DFT results

Formula  Space group  Theory  Photon-energy span of the optically clear window above the lowest-lying plasmon mode [eV]  Bandwidth of hyperbolic dispersion [eV]  Chroma √(a*² + b*²)  Lightness L*  a* (redness/greenness)  b*
Ag2BaKTe4  I4mm  r²SCAN+rVV10  0.09  1.70  31  50  31  -1
Au4K3Cs12  Im-3m  DFT-r2SCAN  0.10  0.00  42.1  51  26  33